* LiCrSe2 (space group P-3m1): HISS calculated band gap 1.68 eV
* Mo3As2P (space group R32, no. 155): SevenNet-l3i5 (machine-learned potential) shear modulus (Hill average) 59.86 GPa, Young's modulus (Hill average) 160.1 GPa, highest zone-centre vibration of the computed cell 310.6 cm⁻¹, energy of mixing from MoP and MoAs in the P-6m2 structure 17.26 meV/atom, Poisson's ratio (Hill average) 0.337, longitudinal speed of sound in a polycrystal 5.458 km/s
* Nb3W (space group R-3m, no. 166): r2SCAN+SOC density of states within about 0.4 eV of the Fermi level 1.086 states/eV per atom
* La4SiAs2Se (space group P2/m, no. 10), P incorporated on the Si sublattice (P(Si)), 25% P doping: DFT (r2SCAN) (remark: doubtful: the average over energy may be far from the value at the Fermi level itself, and can even change the other way) density of states within about 0.4 eV of the Fermi level 0.215 states/eV per atom
* ordered NiSe0.5S1.5 (space group P-3m1, no. 164), ultrathin sheet, 1 ML: HSE06+D3(BJ) calculated band gap 0.78 eV
* Pb2HgO2Cl2 (space group C2/m, no. 12), ultrathin sheet, 1 ML: rev-vdW-DF2 cleavage energy 0.42 J/m²
* kagome potassium vanadium antimonide, Si incorporated on the Sb sublattice (Si(Sb)) (3-fold site), substituted fraction x = 1/15: PET-OMAD-S (machine-learned potential) substitution energy 0.33 eV
* CaAu2GaAl (space group P4/nmm, no. 129), neutral Al monovacancy (V(Al)), 30-atom supercell, elemental reference states: DFT (PBEsol) defect formation energy 1.83 eV
* ordered PtSe0.75S0.25 (space group P-1, no. 2): hybrid DFT (HSE06) calculated band gap 1.05 eV
* copper germanate, Li incorporated on the Cu sublattice (Li(Cu)) in a sheet, substituted fraction x = 1/6: hybrid DFT (HSE06) (remark: doubtful) ionization potential 8.15 eV
* HfVAu4 (110) (space group P4/mmm, no. 123), 4.9 Å thick film: DFT (r2SCAN) density of states within about 0.2 eV of the Fermi level 0.509 states/eV per atom, spin polarisation near the Fermi level -21.34 %, largest spin moment on one atom 2.429 μB
* MnPd4 (space group I4/m), (110) surface, 8.6 Å film: DFT (r2SCAN) (remark: not the ground state) work function 4.77 eV
* ordered Cs1.5KNa0.5As (space group C2/m, no. 12): DFT (r2SCAN) density 2.871 g/cm³, mean distance to the nearest neighbour 3.269 Å, lattice constant a 11.34 Å, lattice constant b 7.358 Å, lattice constant c 9.817 Å, β of the conventional cell 113.4 °
* Ti3VMo4Pd4 (space group I4mm): DFT (LDA) density of states within about 0.4 eV of the Fermi level 0.694 states/eV per atom
* TaCrGaC (space group P-6m2, no. 187), neutral Ga on the Cr site (Ga(Cr)), 32-site supercell: hybrid DFT (HSE06) density of states within about 0.4 eV of the Fermi level 0.259 states/eV per atom, spin polarisation near the Fermi level 33.86 %, largest spin moment on one atom 2.304 μB
* Cd2Zn3S4Se (space group Imm2), (100) surface, 3.9 Å film: hybrid DFT (HSE06) calculated band gap 3.31 eV
* Ni3In (space group P63/mmc), W substituting for Ni, 1 in 18: DFT (r2SCAN) density of states within about 0.4 eV of the Fermi level 0.878 states/eV per atom, spin polarisation near the Fermi level -10.22 %, net spin moment of the cell 1.322 μB, largest spin moment on one atom 0.198 μB
* Zr6GaBi2 (10-10) (space group P-62m, no. 189), 19.9 Å thick film: DFT (LDA) density of states within about 0.2 eV of the Fermi level 0.763 states/eV per atom
* NbW3S6Te2 (space group Cm, no. 8), neutral S monovacancy (V(S)) (site 3 of 6), 24-atom supercell, elemental reference states: MS0 (remark: doubtful: it includes the strain energy of another functional's geometry) defect formation energy 2.61 eV
* FePd5 (010) (space group Cmmm, no. 65), 5.7 Å thick film: DFT (r2SCAN) net moment 0.91 μB per atom
* FePt5Ni6 (space group Immm, no. 71): PET-OMat-S (machine-learned potential) energy of formation -0.12 eV per atom
* Sn3Ge9Si2 (space group P1), neutral Si-on-Sn antisite (site 1 of 3), 28-atom cell: DFT (r2SCAN) mean outward shift of the defect site's first shell of neighbours -0.174 Å, largest shift of a host atom 0.192 Å
* RhCu4 (space group I4/m, no. 87), neutral interstitial O atom (O(i)), 30-site supercell: BEEF-vdW density of states within about 0.4 eV of the Fermi level 0.595 states/eV per atom
* Yb2Pd3Ir (space group R-3m): hybrid DFT (HSE06) density of states within about 0.4 eV of the Fermi level 0.290 states/eV per atom